Formula  Case  Functional  Remark  Result
a-SiO2 (4.1 OH/nm²)  reaction [CH2O3S]H* + RuO4 → [CH2O3S]ORuO2(OH)* at a full inhibitor layer of methanesulfonic acid (bound by MeSO3H + OH* → CH3SO3* + H2O; 3.4 per nm²), supercell area 1.45 nm², p_gas = 10 Pa  transition-state theory on rev-vdW-DF2//r2SCAN+rVV10  not checked against measurements; an unconfirmed saddle; one patch of a glass that a learned potential made; the slab has a lower form; with estimated vibrations  log10 of the net rate per site in s⁻¹, ignoring competing reactions (150 °C) -11.5; log10 of the net rate per site in s⁻¹, ignoring competing reactions (250 °C) -9.3; log10 of the net rate per site in s⁻¹, ignoring competing reactions (350 °C) -7.7
a-Al2O3 (7.2 OH/nm²)  reaction [CH3O3S]* + Mo(CO)6 → [CH3O3S]Mo(CO)5* + CO at a full inhibitor layer of methanesulfonic acid (bound by MeSO3H + OH* → CH3SO3* + H2O; 3.6 per nm²), 1.11 nm² supercell  r2SCAN+rVV10  one patch of a glass that a learned potential made; the slab has a lower form  Bader charge of the reacting O atom at the transition state -1.41 e; Bader charge of the reacting Mo atom at the transition state 1.45 e; Bader charge of the reacting C atom at the transition state 1.17 e
a-InGaZnO4 (6.9 OH/nm²)  I atom (bonded to In of the surface; accepting 2 H bonds from O) of reacted SiH2I2 (split into SiH2 (on O), I (on Zn) and I (on In)), adsorbate coverage of 0.86 per nm²  r2SCAN on r2SCAN+rVV10 geometries  one small patch, and a learned potential made the glass; the surface is metastable, as it has a lower form; other products may be lower  Bader charge of I (ground state) -0.48 e; Bader charge of I (with the core hole, counting its charge) 0.16 e; adsorbate's gain of Bader electrons with the core hole (which overstates the charge transfer) 0.31
dissociative ionization of gaseous InCl3(NH3) to InCl3⁺ + NH3 + 2e⁻ by electron impact  -  CCSD(T)//ωB97X-D3(BJ)  not checked against measurements  thermochemical threshold energy at 0 K 12.35 eV
dissociation of adsorbed CH3NCH2 into adsorbed CH3NCH and H on Mo/Si-terminated tetragonal MoSi2(110)  -  r2SCAN+rVV10//rev-vdW-DF2  the same calculation in rev-vdW-DF2 missed its lab check  activation barrier from the adsorbed reactant 0.68 eV; energy of the transition state relative to the gas-phase reactant -1.68 eV
Cl_O in amorphous In-Ga oxide (In:Ga = 3:1)  on a threefold-coordinated O site with Ga (1.81, 1.99 Å) and In (2.10 Å) neighbors in the pristine host  DFT-r2SCAN  a learned potential made the glass; not checked against measurements; one site in one model  reaction energy of filling the O vacancy (negative if favourable) (from ½Cl2, charge 0 when empty and +1 when filled, Fermi level at the conduction band minimum) -1.51 eV; reaction energy of filling the O vacancy (negative if favourable) (from ½Cl2, charge +2 when empty and +1 when filled, Fermi level at the conduction band minimum) -0.84 eV
bare TiN(100)  reaction [C4H9S]* + TiCl4 → Cl* + [C4H9S]TiCl3* at a full inhibitor layer of butanethiol (bound by BuSH → C4H9S* + ½ H2; 5.6 per nm²), 1.78 nm² cell, gas at 10 Pa  transition-state theory on optB88-vdW//r2SCAN+rVV10  not checked against measurements; a higher saddle may lie on the way; from a constrained structure, not a true saddle; the reference layer relaxed to a lower form; the top may be a constrained point on the way into the layer; with estimated vibrations  log10 of the rate constant of the reaction from the adsorbed state in s⁻¹ (250 °C) -15.2
unsupported (100) nanosheet comprising 2 cationic layers of orthorhombic Pca21-HfO2  polar axis along c, 2 O per surface replaced by 2 F each, per 25 Å² cell  one-shot HSE06 on r2SCAN+rVV10 orbitals and geometries  not checked against measurements; the k-mesh can miss a band edge  ionisation energy (mean of both faces) 10.61 eV; electron affinity (mean of both faces) 3.75 eV; calculated band gap (counting any surface states) 6.86 eV
two-atom system of uncharged V and Ge in free space  lowest-energy electronic state found  scalar-relativistic r2SCAN  -  energy of the next electron configuration found above the lowest (1.4 Å apart) 0.06 eV; energy of the next electron configuration found above the lowest (1.5 Å apart) 0.49 eV; energy of the next electron configuration found above the lowest (1.6 Å apart) 0.52 eV; energy of the next electron configuration found above the lowest (1.8 Å apart) 0.69 eV; energy of the next electron configuration found above the lowest (2 Å apart) 0.30 eV; energy of the next electron configuration found above the lowest (2.2 Å apart) 0.02 eV
amorphous In-Ga-Zn-O (In:Ga:Zn = 4:2:3)  In atom (bonded to 5 O; 3.22 Å from the defect) at interstitial H (charge -1; as H on metal; nearest metals In at 1.9 Å, In at 1.9 Å, Ga at 2.8 Å, Ga at 2.9 Å and In at 3.2 Å)  DFT-r2SCAN  such values missed their lab check, which had only other elements; a learned potential made the glass; usually not the lowest form at this charge  quadrupole coupling C_Q of ¹¹⁵In -232 MHz; field-gradient asymmetry η 0.46
monoclinic ZrO2  tantalum interstitial (Ta_i), atoms exchanged with reservoirs of the pure elements  DFT-HSE06  a lower state may be missing; a hybrid suits this metal reservoir poorly; not checked against measurements  formation energy with Fermi level in mid gap 1.00 eV; most stable charge with Fermi level in mid gap 4 e; formation energy with Fermi level at valence band top (charge +4) -9.54 eV; formation energy with Fermi level at valence band top (charge +3) -6.30 eV; formation energy with Fermi level at valence band top (charge +2) -3.02 eV; formation energy with Fermi level at valence band top (charge +1) 1.06 eV
surface step SiN(CH3)2* + H* → HN(CH3)2* + Si* over Si-terminated Mo3Si(110)  -  r2SCAN+rVV10//rev-vdW-DF2  the same calculation in rev-vdW-DF2 missed its lab check  activation barrier from the separately adsorbed reactants 1.29 eV